crystal & case & method & remark & result \\
\hline
amorphous Al$_2$O$_3$ surface bearing 7.2 OH groups per nm² & reaction O-H* + MoO2Cl2 → O-MoO2Cl* + HCl at a full inhibitor layer of chlorotrimethylsilane (bound by SiMe3Cl + H* → SiC3H9* + HCl; 2.7 per nm²), 1.11 nm² of surface per supercell & r2SCAN+rVV10 & one patch of a glass that a learned potential made; the slab has a lower form & Bader charge of the reacting O atom at the transition state -1.33 e; Bader charge of the reacting H atom at the transition state 0.48 e; Bader charge of the reacting Mo atom at the transition state 2.56 e; Bader charge of the reacting Cl atom at the transition state -0.53 e \\
hydroxylated monoclinic ZrO$_2$(001) surface with a bridging OH density of 7.5 nm⁻² & reaction O-H* + SiMe3(NMe2) → O-SiMe3* + HNMe2 (first ligand exchange), slab model with a 1.07 nm² lateral cell & r2SCAN+rVV10 & - & Bader charge of the reacting O atom at the transition state -1.37 e; Bader charge of the reacting H atom at the transition state 0.51 e; Bader charge of the reacting Si atom at the transition state 2.99 e; Bader charge of the reacting N atom at the transition state -1.33 e \\
amorphous SiO$_2$ surface bearing 4.1 OH groups per nm² & reaction O-[C3H9Si]* + Hf(NEtMe)4 → O-Hf(NEtMe)3* + [C3H9Si]NEtMe (Hf(NEtMe)4 = tetrakis(ethylmethylamido)hafnium) at a full inhibitor layer of (dimethylamino)trimethylsilane (bound by SiMe3(NMe2) + H* → SiC3H9* + C2H7N; 2.8 per nm²), less one molecule per cell,, 1.45 nm² of surface per supercell & r2SCAN+rVV10 & one patch of a glass that a learned potential made; the slab has a lower form & Bader charge of the reacting O atom at the transition state -1.64 e; Bader charge of the reacting Si atom at the transition state 2.97 e; Bader charge of the reacting Hf atom at the transition state 2.42 e; Bader charge of the reacting N atom at the transition state -1.32 e \\
bare Mo(110) & reaction [O]* + Ru(tmm)(CO)3 → [O]Ru(tmm)(CO)2* + CO (Ru(tmm)(CO)3 = tricarbonyl(trimethylenemethane)ruthenium) at a full inhibitor layer of acetic acid (bound by AcOH → C2H3O* + O* + ½ H2; 3.9 per nm²), 1.54 nm² cell & r2SCAN+rVV10 & - & Bader charge of the reacting O atom at the transition state -1.10 e; Bader charge of the reacting Ru atom at the transition state 0.90 e; Bader charge of the reacting C atom at the transition state 0.23 e \\
amorphous WO$_3$ slab with a surface OH density of 4.1 per nm², modeling the native oxide on tungsten & reaction Ru(tmm)(CO)3 → Ru(tmm)(CO)2* + CO (Ru(tmm)(CO)3 = tricarbonyl(trimethylenemethane)ruthenium) at a full inhibitor layer of butylphosphonic acid (bound by BuPO3H2 + OH* → PC4H10O3* + H2O; 1.4 per nm²), 1.46 nm² of surface per supercell & r2SCAN+rVV10 & an unconfirmed saddle; one patch of a glass that a learned potential made & Bader charge of the reacting O atom at the transition state -1.14 e; Bader charge of the reacting Ru atom at the transition state 0.86 e; Bader charge of the reacting C atom at the transition state 1.15 e \\
amorphous InGaZnO$_4$ surface bearing 6.9 OH groups per nm² & reaction O-H* + Hf(NMe2)4 → O-Hf(NMe2)3* + HNMe2 (Hf(NMe2)4 = tetrakis(dimethylamido)hafnium) at a full inhibitor layer of aniline (bound by aniline + OH* → C6H6N* + H2O; 4.3 per nm²), less one molecule per cell,, 1.16 nm² of surface per supercell & r2SCAN+rVV10 & one patch of a glass that a learned potential made; the slab has a lower form & Bader charge of the reacting O atom at the transition state -1.31 e; Bader charge of the reacting H atom at the transition state 0.55 e; Bader charge of the reacting Hf atom at the transition state 2.46 e; Bader charge of the reacting N atom at the transition state -1.23 e \\
amorphous Ta$_2$O$_5$ surface bearing 4.7 OH groups per nm² & reaction Ru(tmm)(CO)3 → Ru(tmm)(CO)2* + CO (Ru(tmm)(CO)3 = tricarbonyl(trimethylenemethane)ruthenium) at a full inhibitor layer of acetylacetone (enol) (bound by Hacac + OH* → C5H7O2* + H2O; 3.1 per nm²), 1.27 nm² of surface per supercell & r2SCAN+rVV10 & an unconfirmed saddle; one patch of a glass that a learned potential made; the slab has a lower form & Bader charge of the reacting O atom at the transition state -1.23 e; Bader charge of the reacting Ru atom at the transition state 0.87 e; Bader charge of the reacting C atom at the transition state 1.18 e \\
O-terminated TiN(111) with 1 ML O on the sites of the next N layer and H on 1/3 of the O atoms & reaction [C5H13O2Si]* + Ru(tmm)(CO)3 → [C5H13O2Si]Ru(tmm)(CO)2* + CO (Ru(tmm)(CO)3 = tricarbonyl(trimethylenemethane)ruthenium) at a full inhibitor layer of trimethoxy(propyl)silane (bound by Si(nPr)(OMe)3 + H* → SiC5H13O2* + CH4O; 1.8 per nm²), 1.62 nm² of surface per supercell & r2SCAN+rVV10 & - & Bader charge of the reacting O atom at the transition state -1.41 e; Bader charge of the reacting Ru atom at the transition state 0.86 e; Bader charge of the reacting C atom at the transition state 1.15 e \\
bare NiO(100) & etch step *Ni + *OH + HBr(g) → *Ni-Br + H2O(g) (HBr turning OH into H2O; once the site has reacted with 1 HBr), 1.38 nm² cell & r2SCAN+rVV10 & no Hubbard U & Bader charge of the reacting O atom at the transition state -1.26 e; Bader charge of the reacting Br atom at the transition state -0.42 e; Bader charge of the reacting H atom at the transition state 0.38 e \\
Cu2O(100) with 5.6 bridging OH per nm² (a model of copper's native oxide) & reaction [C5H7O2]* + Ru(tmm)(CO)3 → [C5H7O2]Ru(tmm)(CO)2* + CO (Ru(tmm)(CO)3 = tricarbonyl(trimethylenemethane)ruthenium) at a full inhibitor layer of acetylacetone (enol) (bound by Hacac + OH* → C5H7O2* + H2O; 2.8 per nm²), 1.43 nm² cell & r2SCAN+rVV10 & an unconfirmed saddle & Bader charge of the reacting O atom at the transition state -1.19 e; Bader charge of the reacting Ru atom at the transition state 0.91 e; Bader charge of the reacting C atom at the transition state 1.11 e \\
amorphous HfO$_2$ surface bearing 6.7 OH groups per nm² & reaction HfCl4 → HfCl3* + Cl* at a full inhibitor layer of iodoethane (bound by EtI → C2H5* + I*; 1.7 per nm²), less one molecule per cell,, 1.19 nm² of surface per supercell & r2SCAN+rVV10 & one patch of a glass that a learned potential made & Bader charge of the reacting O atom at the transition state -1.31 e; Bader charge of the reacting Cl atom at the transition state -0.72 e \\
clean (0001) surface of ruthenium & reaction [C5H6O2]H* + HfCp(NMe2)3 → [C5H6O2]Hf(C5H5)(NMe2)2* + HNMe2 (HfCp(NMe2)3 = (cyclopentadienyl)tris(dimethylamido)hafnium) at a full inhibitor layer of acetylacetone (enol) (bound by Hacac → C5H7O2* + ½ H2; 2.5 per nm²), less one molecule per cell,, 1.57 nm² of surface per supercell & r2SCAN+rVV10 & - & Bader charge of the reacting O atom at the transition state -1.17 e; Bader charge of the reacting H atom at the transition state 0.62 e; Bader charge of the reacting Hf atom at the transition state 2.36 e; Bader charge of the reacting N atom at the transition state -1.26 e \\
bare rutile GeO2(110) & etch step *Ge + *OH + HF(g) → *Ge-F + H2O(g) (HF turning OH into H2O; once the site has reacted with 1 HF), 1.07 nm² cell & r2SCAN+rVV10 & sensitive to the slab's thickness & Bader charge of the reacting O atom at the transition state -1.25 e; Bader charge of the reacting F atom at the transition state -0.73 e; Bader charge of the reacting H atom at the transition state 0.69 e \\
amorphous TiO$_2$ surface bearing 4.1 OH groups per nm² & reaction O-[C4H12NSi]* + MoCl5 → O-MoCl4* + [C4H12NSi]Cl* at a full inhibitor layer of bis(dimethylamino)dimethylsilane (bound by SiMe2(NMe2)2 + H* → SiC4H12N* + C2H7N; 2.0 per nm²), less one molecule per cell,, 1.46 nm² of surface per supercell & r2SCAN+rVV10 & an unconfirmed saddle; one patch of a glass that a learned potential made & Bader charge of the reacting O atom at the transition state -1.24 e; Bader charge of the reacting Si atom at the transition state 2.99 e; Bader charge of the reacting Mo atom at the transition state 2.23 e; Bader charge of the reacting Cl atom at the transition state -0.63 e \\